Simulation summary

ωB97X-D3(BJ) run on the product complex of the gas-phase protolysis InF3 + PH3 → In(PH2)F2 + HF, singlet finished: r(H–F) for the bond made in the reaction = 1.00 Å, MBO(H–F) for the bond formed during the reaction = 0.76
ωB97X-D3(BJ) run on bimolecular gas-phase addition step HF + WOF4 → W(OH)F5 finished: H···F distance for the cleaved bond in the product = 3.36 Å, H–F Mayer bond order in the product (broken bond) = 0.00, length of the newly formed W–F bond in the product = 1.85 Å, Mayer bond order of the new W-F bond in the product = 1.06, length of the newly formed H–O bond in the product = 0.96 Å, Mayer bond order of the new H-O bond in the product = 0.93